We ran LDA on ordered Nb₀.₅Ta₀.₅Ge (space group P4/mmm) and found that its bulk modulus is 166 GPa.
We ran GFN1-xTB (tight binding) on Mo₃S₈Sn (space group P6̄m2) (remark: doubtful: it relaxed to a cell whose proportions differ from the given one's by over 8%) and found that its bulk modulus is 63 GPa.